{"formula": "HfRh3B", "sg": "Pm-3m", "case": "neutral Hf vacancy, 35-atom cell", "xc": "SCAN+rVV10", "remark": "doubtful: the moment doesn't fit the electron count, so bands are partly filled on this k-mesh", "net spin moment of the cell [μB]": 1.047, "largest spin moment on one atom [μB]": 0.065}
{"formula": "Sc₃Ni₈In", "sg": "P3m1", "case": "Lu(Sc) (next to 1 In, 12 Ni and 3 Sc), 11.1% Lu", "xc": "r2SCAN", "density of states within about 0.4 eV of the Fermi level [states/eV per atom]": 0.805}
{"formula": "AlCl₃", "sg": "R3̄", "case": "nanosheet, 4 layers", "xc": "PET-OMAD-S+D3(BJ) (machine-learned potential)", "cleavage energy [J/m2]": 0.26}
{"formula": "Al₃P₂Sb", "sg": "Imm2", "xc": "r2SCAN", "volume [Å³/atom]": 23.2}
{"formula": "YRh₂Pt", "sg": "C2/m", "case": "Ag(Pt) (site 1 of 2), 1 in 9", "xc": "r2SCAN", "density of states within about 0.4 eV of the Fermi level [states/eV per atom]": 0.635}
{"formula": "chalcopyrite CuInSe₂", "case": "Ni(Cu), 10% Ni", "xc": "HSE06", "remark": "doubtful", "net spin moment of the cell [μB]": 1}
{"formula": "cubic InN", "case": "Te(In), 1 in 16", "xc": "PBEsol", "calculated widest gap near the Fermi level [eV]": 0.577, "calculated gap between filled and empty levels [eV]": 0.000, "observed": "undoped InN (zincblende, F-43m): band gap = 0.61 eV (direct)"}
{"formula": "Au₄In₃Sb₃", "sg": "P3m1", "case": "neutral V(Au) (site 1 of 4), 30-atom cell, from the pure elements", "xc": "r2SCAN+SOC", "remark": "doubtful: it includes the strain energy of another functional's geometry", "defect formation energy [eV]": 0.53}
{"formula": "YGa₄ScN₆", "sg": "C2/m", "xc": "r2SCAN", "volume [Å³/atom]": 10.7}
{"formula": "Mn₂VS₄", "sg": "C2/m", "xc": "PBEsol", "net moment [μB/atom]": 0.73}
{"formula": "La₅Y₃Sb₈", "sg": "R3̄m", "xc": "r2SCAN", "lattice constant a [Å]": 9.110, "lattice constant c [Å]": 22.24}
{"formula": "ordered PtSSe₀.₅Te₀.₅", "sg": "Cm", "case": "neutral S(Pt) (next to 3 S, 1 Se and 2 Te), 36-atom cell, from the pure elements", "xc": "r2SCAN+D3(BJ)", "defect formation energy [eV]": 2.27}
{"formula": "LaCuGa", "sg": "P6̄2m", "case": "(101̄0) surface, 6.1 Å film", "xc": "r2SCAN", "work function [eV]": 2.53}
{"formula": "Cu₂Sn₃", "case": "(0001)-cut slab, about 13 Å thick", "xc": "MVS", "work function [eV]": 4.42}
{"formula": "Nb₈Ru", "sg": "I4/mmm", "case": "(101) surface, 12.3 Å film", "xc": "r2SCAN", "work function [eV]": 3.62}
{"formula": "ordered TaW₀.₅Mo₀.₅Se₄", "sg": "P1", "case": "Sb(Se) (site 7 of 8), 1 in 16", "xc": "HSE06", "remark": "doubtful: the cells may differ in a second way, such as a distortion that only some of them made, so their differences needn't come from the stated change", "density of states within about 0.4 eV of the Fermi level [states/eV per atom]": 0.305}